When CH3OH* → CH3O* + H* on Ru(0001) precovered with 5.9 Cl/nm² (in-plane cell area 1.02 nm²) is calculated with harmonic transition-state theory on rev-vdW-DF2 (remark: this method missed its lab check on clean surfaces' barriers), the log₁₀ of the forward rate constant k_f (s⁻¹) at 200 °C is 5.2, the log₁₀ of the forward rate constant k_f (s⁻¹) at 300 °C is 6.6, the log₁₀ of the forward rate constant k_f (s⁻¹) at 400 °C is 7.6 and the lg(k_rev/s⁻¹) at 300 °C, site-normalised, unit coverages is 6.4.